Compound	Space group	Method	Remark	Result	measured
La4AlFe3O12	Im-3m	PET-OMat-S (machine-learned potential)	-	shear modulus (Hill average) 94.99 GPa; Young's modulus (Hill average) 203.1 GPa; highest zone-centre vibration of the computed cell 687.0 cm⁻¹; Poisson's ratio (Hill average) 0.069; longitudinal speed of sound in a polycrystal 5.596 km/s; transverse speed of sound in a polycrystal 3.807 km/s	-
diamond-cubic Ge	Fd-3m	Tersoff (force field)	-	shear modulus (Hill average) 57.92 GPa; Young's modulus (Hill average) 138.5 GPa; elastic constant C11 138.3 GPa; elastic constant C12 44.65 GPa; elastic constant C44 66.78 GPa; Poisson's ratio (Hill average) 0.196	shear modulus = 54.6 GPa, Young's modulus = 138 GPa, C11 = 129 GPa (single crystal, 300 K), C12 = 48.3 GPa (single crystal, 298 K, adiabatic), C44 = 67.7 GPa (diamond, single crystal, 300 K), Poisson's ratio = 0.273 (300 K)
Al3GaAs3Sb	Pm	PET-MAD-S 1.6 (machine-learned potential)	-	shear modulus (Hill average) 36.69 GPa; Young's modulus (Hill average) 92.05 GPa; highest zone-centre vibration of the computed cell 365.2 cm⁻¹; energy of mixing from Al4As3Sb and Ga4As3Sb in the Pmm2 structure 1.524 meV/atom; Poisson's ratio (Hill average) 0.255; Vickers hardness (empirical estimate) 5.540 GPa	-
PbSiS3	R3c	PET-MAD-S 1.6 (machine-learned potential)	-	shear modulus (Hill average) 5.88 GPa; Young's modulus (Hill average) 16.24 GPa; elastic constant C11 49.00 GPa; elastic constant C12 21.06 GPa; elastic constant C13 15.63 GPa; elastic constant C33 22.45 GPa	-
SnGeSeTe	R3m	PET-MAD-S 1.6 (machine-learned potential)	doubtful: it relaxed to a cell whose proportions differ from the given one's by over 8%	shear modulus (Hill average) 17.43 GPa; Young's modulus (Hill average) 42.84 GPa; elastic constant C11 67.42 GPa; elastic constant C12 16.14 GPa; elastic constant C13 20.49 GPa; elastic constant C33 22.75 GPa	-
Ti2N2O	Cmc21	MACE-MPA-0 (machine-learned potential)	-	shear modulus (Hill average) 25.72 GPa; Young's modulus (Hill average) 68.76 GPa; Poisson's ratio (Hill average) 0.337; longitudinal speed of sound in a polycrystal 6.158 km/s; transverse speed of sound in a polycrystal 3.057 km/s; elastic Debye temperature 398.3 K	-
Cd2Zn4S3Te2Se	Cm	MACE-MPA-0 (machine-learned potential)	-	shear modulus (Hill average) 18.41 GPa; Young's modulus (Hill average) 48.75 GPa; highest zone-centre vibration of the computed cell 273.0 cm⁻¹; energy of mixing from Cd2Zn4S3Te3 and Cd2Zn4S3Se3 in the Cm structure 25.31 meV/atom; Poisson's ratio (Hill average) 0.324; longitudinal speed of sound in a polycrystal 3.793 km/s	-
YGaSc2Al2N6	C2	MACE-MPA-0 (machine-learned potential)	-	shear modulus (Hill average) 91.08 GPa; Young's modulus (Hill average) 236.2 GPa; highest zone-centre vibration of the computed cell 649.3 cm⁻¹; energy of mixing from YScAlN3 and GaScAlN3 in the Imm2 structure -5.722 meV/atom	-
In5GaSe6	Cm	PET-OMAD-S+D3(BJ) (machine-learned potential)	-	shear modulus (Hill average) 18.76 GPa; Young's modulus (Hill average) 47.88 GPa; Poisson's ratio (Hill average) 0.276	-
Ga7As4Sb3	R3	DFT-PBE	-	shear modulus (Hill average) 32.78 GPa; Young's modulus (Hill average) 81.13 GPa; elastic constant C11 99.99 GPa; elastic constant C12 30.14 GPa; elastic constant C13 24.18 GPa; elastic constant C33 106.7 GPa	-
Hf2Ti2NbC5	Imm2	SevenNet-0 (machine-learned potential)	-	shear modulus (Hill average) 146.0 GPa; Young's modulus (Hill average) 369.8 GPa; highest zone-centre vibration of the computed cell 663.9 cm⁻¹; Poisson's ratio (Hill average) 0.267; longitudinal speed of sound in a polycrystal 7.221 km/s; transverse speed of sound in a polycrystal 4.075 km/s	-
Sc2AlInN4	P2/m	MACE-MPA-0 (machine-learned potential)	-	shear modulus (Hill average) 117.9 GPa; Young's modulus (Hill average) 296.0 GPa; highest zone-centre vibration of the computed cell 617.6 cm⁻¹; energy of mixing from Sc3InN4 and Al3InN4 in the R-3m structure 54.70 meV/atom	-
InGaAlN3	Cm	PET-OMat-S (machine-learned potential)	-	shear modulus (Hill average) 90.64 GPa; Young's modulus (Hill average) 227.7 GPa; Poisson's ratio (Hill average) 0.256; Vickers hardness (empirical estimate) 13.69 GPa; longitudinal speed of sound in a polycrystal 7.053 km/s; transverse speed of sound in a polycrystal 4.039 km/s	-
Sc6AlInN8	P2	PET-OMAD-S (machine-learned potential)	-	shear modulus (Hill average) 137.7 GPa; Young's modulus (Hill average) 337.1 GPa; highest zone-centre vibration of the computed cell 655.8 cm⁻¹; energy of mixing from Sc3InN4 and Sc3AlN4 in the P2/c structure 12.88 meV/atom; Poisson's ratio (Hill average) 0.224; longitudinal speed of sound in a polycrystal 8.853 km/s	-
EuAg4Au	Cmmm	MACE-MPA-0 (machine-learned potential)	-	shear modulus (Hill average) 25.79 GPa; Young's modulus (Hill average) 68.28 GPa; highest zone-centre vibration of the computed cell 169.9 cm⁻¹; energy of mixing from EuAu5 and EuAg5 in the P6/mmm structure -16.55 meV/atom; Poisson's ratio (Hill average) 0.324; longitudinal speed of sound in a polycrystal 3.175 km/s	-
Hg6MgZnS6Se2	Cm	PET-MAD-S 1.6 (machine-learned potential)	-	shear modulus (Hill average) 14.79 GPa; Young's modulus (Hill average) 40.65 GPa; highest zone-centre vibration of the computed cell 348.3 cm⁻¹; energy of mixing from Hg3ZnS3Se and Hg3MgS3Se in the Pm structure 0.590 meV/atom; Poisson's ratio (Hill average) 0.374; longitudinal speed of sound in a polycrystal 3.329 km/s	-